Computed values

La₉ScSn₂ (P4/mmm, No. 123) / DFT (PBEsol) / D(E) averaged from about 0.4 eV below to about 0.4 eV above EF 1.280 states/eV per atom
InGeTe (R-3m), sheet, 1 layer / HSE06+D3(BJ) / calculated lowest direct band-gap energy E_dir 0.805 eV
UIrSi3 (I4mm), (100) surface, 6.2 Å film / MS0 / electron work function 4.17 eV
CaIrFeGe2 (I-4m2), (100) surface, 4.1 Å film / PBEsol+DMFT / largest long-lived d-shell local moment in the paramagnetic state 2.348 μ_B / maximum short-time (τ = 0) d-shell moment 2.596 μ_B
NiAs-type TiS, F_S defect, substituted fraction x = 1/18 / DFT (PBEsol) / D(E) averaged from about 0.4 eV below to about 0.4 eV above EF 0.624 states/eV per atom
HfZrPd4In2 (P-6m2), (11-20) surface, 11.2 Å film / hybrid DFT (HSE06) / calculated bandgap energy 0.00 eV
Ba₂ScO₄ (001) (I4/mmm, No. 139), 19.8 Å thick film / AM05 / calculated bandgap energy 0.00 eV
Yb2O2S (P-3m1) / hybrid DFT (HSE06) / D(E) averaged from about 0.4 eV below to about 0.4 eV above EF 0.959 states/eV per atom
IrRh₂Ni₂Al₅ (P4/mmm, No. 123) / SG4 / D(E) averaged from about 0.2 eV below to about 0.2 eV above EF 0.425 states/eV per atom
VSn₂Se₆ (R-3, No. 148), sheet, 2 layers thick / HSE12s (remark: not the ground state; doubtful) / electron work function 5.84 eV
Pb7Se6Te (C2/m) / DFT (PBEsol) / average volume per atom 29.1 Å3/atom
Co₄Pd (10-10) (P-3m1, No. 164), 8.8 Å thick film / DFT (PBEsol) / D(E) averaged from about 0.2 eV below to about 0.2 eV above EF 1.001 states/eV per atom / spin polarization ratio near the Fermi energy -70.01 % / largest local magnetic moment (spin contribution) 1.899 μ_B
V5Mo3 (P4/mmm), (110) surface, 8.5 Å film / r²SCAN+rVV10 / calculated bandgap energy 0.00 eV
rhombohedral perovskite BiAlO₃, Cr_Bi defect, substituted fraction x = 1/8 / r²SCAN-L / total magnetization of the cell 3 μ_B / largest local magnetic moment (spin contribution) 2.838 μ_B
PdNb2S6 (C2/m), neutral H interstitial, 27-atom cell, from the pure elements / rev-vdW-DF2 (remark: doubtful: it includes the strain energy of another functional's geometry) / defect formation energy 0.05 eV
2H-BaNiO3 (P63/mmc), Br substituting for O, 5.56% Br / hybrid DFT (HSE06) / a-axis lattice constant 5.771 Å / c-axis lattice parameter 4.877 Å / average distance from the dopant site to its 2 nearest neighbors 2.449 Å / relative change in volume per atom 5.598 %